We ran DFT (r2SCAN) on Sc2NiP2 [#194] and found that its formation energy is -1.43 eV/atom. When SrEuAl3O7 [#35] is calculated with DFT (r2SCAN), the electron density of states mass is 12 m_e, the effective density of conduction states at 300 K is 1e+21 per cm³, the distance to the next conduction band of its spin is 0.00 eV, the distance to the conduction bottom of the other spin is 3.92 eV, the hole mass is 19 m_e and the hole density of states mass is 9.6 m_e. We ran r²SCAN+U on Cs3MoF7 [P4/mbm] and found that its electron mass (along c) is 7.9 m_e. We ran r²SCAN+rVV10 on C6H7AuN4 [P-1] and found that its electron density of states mass is 3.8 m_e, its effective density of conduction states at 300 K is 1.8e+20 per cm³, its distance to the next conduction band is 0.55 eV, its hole mass is 3.8 m_e, its hole density of states mass is 5.6 m_e and its effective density of valence states at 300 K is 3.4e+20 per cm³. When SrLaON [P4/mmm] is calculated with r²SCAN shifted to the HSE06 gap, the refractive index at long wavelengths is 2.39, the electronic permittivity is 5.70, the refractive index at 589 nm is 2.56, the birefringence at long wavelengths is 0.209, the birefringence at 589 nm is 0.478 and the onset of direct absorption at 1 per μm is 1.43 eV. When SrZn2Bi2 [P-3m1] is calculated with r²SCAN+rVV10, the mean Bader basin volume (Sr) is 21.0 Å³, the mean Bader basin volume (Zn) is 19.4 Å³ and the mean Bader basin volume (Bi) is 41.8 Å³. When V2F7 [#15] is calculated with hybrid DFT (HSE06), the calculated least direct gap is 3.04 eV. When Nb2Rh3Pt [#65] is calculated with DFT (r2SCAN), the colour CIELAB (L*) is 83, the colour CIELAB (a*) is 0.00, the colour CIELAB (b*) is 1 and the colour CIELAB (C*) is 1.